Computed values

## PrIrP in I4_1md, No. 109
r2SCAN results
unscreened plasma energy of free electrons: 3.40 eV
least unscreened plasma energy over polarisations: 3.16 eV
lowest plasmon: 16.04 eV
sunlight absorbed by an opaque piece: 49 %
daylight through a 10 nm film: 27 %
width of hyperbolic range: 0.00 eV

## Ta4Nb3Pt in P4/mmm, No. 123
r2SCAN results
unscreened plasma energy of free electrons: 6.15 eV
lowest plasmon: 22.10 eV
plasmonic quality −ε1/ε2 at 633 nm: 0.21
sunlight absorbed by an opaque piece: 34 %
daylight through a 10 nm film: 18 %
width of hyperbolic range: 0.00 eV

## MnPdAu2 in I-4m2
r2SCAN results
unscreened plasma energy of free electrons: 6.30 eV
least unscreened plasma energy over polarisations: 5.67 eV
lowest plasmon: 21.82 eV
plasmonic quality −ε1/ε2 at 633 nm: 0.11
sunlight absorbed by an opaque piece: 39 %
daylight through a 10 nm film: 27 %

## Sc3PdO in I4/mcm, No. 140
r2SCAN results
unscreened plasma energy of free electrons: 2.98 eV
lowest plasmon: 12.94 eV
sunlight absorbed by an opaque piece: 54 %
daylight through a 10 nm film: 38 %
width of hyperbolic range: 0.00 eV
mean interband ε2 from 800 to 2500 nm: 18

## WNiPt in Imm2, No. 44
r2SCAN results
unscreened plasma energy of free electrons: 5.37 eV
least unscreened plasma energy over polarisations: 3.53 eV
lowest plasmon: 14.31 eV
sunlight absorbed by an opaque piece: 39 %
daylight through a 10 nm film: 14 %
width of hyperbolic range: 0.00 eV

## Sc6SnBi2Te3 in C2/m, No. 12
r2SCAN+rVV10 results
unscreened plasma energy of free electrons: 3.54 eV
lowest plasmon: 15.87 eV
sunlight absorbed by an opaque piece: 58 %
daylight through a 10 nm film: 35 %
width of hyperbolic range: 0.00 eV
mean interband ε2 from 800 to 2500 nm: 8.7

## AgGa2Te4 in P-42m, No. 111
r2SCAN+rVV10 results
unscreened plasma energy of free electrons: 2.72 eV
least unscreened plasma energy over polarisations: 1.27 eV
lowest plasmon: 14.99 eV
sunlight absorbed by an opaque piece: 70 %
daylight through a 10 nm film: 68 %
width of hyperbolic range: 0.40 eV

## Ba2Pd4AgSb3 in P-4m2, No. 115
r2SCAN results
unscreened plasma energy of free electrons: 3.89 eV
least unscreened plasma energy over polarisations: 2.91 eV
lowest plasmon: 11.72 eV
plasmonic quality −ε1/ε2 at 633 nm: 0.13
sunlight absorbed by an opaque piece: 48 %
daylight through a 10 nm film: 46 %